perovskite sodium trifluorozincate, +1.5% (001) biaxial strain
functional: PBE
remark: doubtful
harmonic mean of the directional hole effective masses: 1.608 mₑ

BaSrHfSnO6 in F-43m
functional: PBEsol
remark: doubtful
harmonic mean of the directional hole effective masses: 1.129 mₑ

K2Sb2TiS6 in P-3
functional: PBEsol
remark: doubtful
harmonic mean of the directional hole effective masses: 0.351 mₑ

InGaS2, sheet, -0.5% biaxial strain in its plane
functional: optB86b-vdW
remark: doubtful
harmonic mean of the directional hole effective masses: 4.417 mₑ

Rb2LiLuCl6 in R-3m, fixed Cs2LiLuCl6 cell
functional: r2SCAN
harmonic mean of the directional hole effective masses: 1.870 mₑ

In3GaAlP5 in Cm
functional: revPBE+D3(BJ)
harmonic mean of the directional hole effective masses: 0.188 mₑ

HgIn2S4 in I-4
functional: PBEsol
harmonic mean of the directional hole effective masses: 0.324 mₑ

MoCrO6 in Pm
functional: PBE
remark: doubtful
harmonic mean of the directional hole effective masses: 2.192 mₑ

SiO2 (silicon(IV) oxide) in I-4
functional: r2SCAN+D3(BJ)
remark: doubtful
harmonic mean of the directional hole effective masses: 3.889 mₑ

TaSbO5 in I4mm
functional: r2SCAN
remark: doubtful
harmonic mean of the directional hole effective masses: 1.448 mₑ

thortveitite-type zinc pyrovanadate, +1% (010) biaxial strain
functional: PBEsol
remark: doubtful
harmonic mean of the directional hole effective masses: 2.442 mₑ

ordered PbMgS1.75Se0.25 in Cm, -0.5% (100) biaxial strain
functional: PBEsol
harmonic mean of the directional hole effective masses: 0.370 mₑ
strain energy: 0.199 meV per atom
mean in-plane stress (negative in compression): -0.214 GPa

W4S5Se3 in Pm, +1% biaxial strain in the (001) plane
functional: GFN1-xTB (tight binding)
remark: doubtful: it relaxed to a cell whose proportions differ from the given one's by over 8%
harmonic mean of the directional hole effective masses: 0.658 mₑ
strain energy: 2.418 meV per atom
mean in-plane stress (negative in compression): 2.147 GPa

ordered Cd0.5Hg0.5S in Pmm2, -3% biaxial strain in (100), no Poisson relaxation
functional: PBE
remark: doubtful: the gap is so narrow that the bands may be inverted
harmonic mean of the directional hole effective masses: 0.132 mₑ

RbAu3S2 in C2/m, -2.25% [010] uniaxial strain
functional: r2SCAN
remark: doubtful
harmonic mean of the directional hole effective masses: 0.376 mₑ
strain energy: 7.347 meV per atom

ordered Al0.5In0.5GaO3 in P-3m1, -0.75% (10-10) biaxial strain
functional: PBE
remark: doubtful
harmonic mean of the directional hole effective masses: 1.874 mₑ